First-principles data

| Crystal | Case | Method | Remark | Result |
|---|---|---|---|---|
| elementary step *CH₂NH₂ → *CH₂NH + *H on tetragonal-phase MoSi₂(110) with mixed Mo/Si termination | - | optB88-vdW//rev-vdW-DF2 | the same calculation in rev-vdW-DF2 missed its lab check | transition-state energy relative to the adsorbed reactant 1.20 eV |
| the gas-phase dissociation Ir(Me-amd)(CO)2 → Ir(Me-amd)(CO) + CO | Me-amd: N,N'-dimethylacetamidinato | r2SCAN-D4//ωB97X-D3(BJ) | not checked against measurements | BDE(0 K) 3.12 eV |